First-principles data

* amorphous SiO2, one HCl molecule, at one cell's lowest site, centred 3.31 Å from the nearest atom of the undisturbed glass, closest contact H to O 2.06 Å: r2SCAN+rVV10 (remark: not checked against measurements; a learned potential made the glass) solution energy (from the free gas, negative if bound) -0.46 eV, zero-point correction to the solution energy 0.04 eV
* amorphous HfO₂ with 6.7 OH/nm², reaction Ru(cymene)(chd) → Ru(cymene)* + chd (Ru(cymene)(chd) = (1,3-cyclohexadiene)(p-cymene)ruthenium), surface cell area 1.19 nm², p = 10 Pa: transition-state theory on optB88-vdW//r2SCAN+rVV10 (remark: r2SCAN+rVV10 missed its lab check on sticking probabilities; a lower path may exist; crowded by its periodic images; one patch of a glass that a learned potential made; with estimated vibrations) log10 of the rate constant of the reaction from the adsorbed state in s⁻¹ (250 °C) -18.1
* gaseous BH3, name: borane: ωB97X-D3(BJ) B-H distance (center to ligand) 1.194 Å, H-B-H angle 120 degrees
* gaseous MnO⁺, quintet, cation of: manganese monoxide: B2GP-PLYP-D3(BJ)//ωB97X-D3(BJ) electronic energy of the septet relative to the quintet 0.38 eV